DFT results

Formula, Symmetry, Theory, Result
Si2H5Cl3, P1, r2SCAN+D4, density 1.49 g/cm³
Li2La2Si3, Cmcm, DFT (r2SCAN), density 4.23 g/cm³; energy above competing phases -22 meV/atom; cohesive energy 4.26 eV/atom; states at Fermi level 0.14 per eV per atom
Fe7P, Im-3m, DFT (r2SCAN), density 7.52 g/cm³; energy above competing phases 40 meV/atom; cohesive energy 4.60 eV/atom; states at Fermi level 0.46 per eV per atom
Ba4Cu2ZnMoO10, Fmm2, DFT (r2SCAN), density 6.22 g/cm³; energy above competing phases 230 meV/atom; cohesive energy 4.90 eV/atom; states at Fermi level 0.24 per eV per atom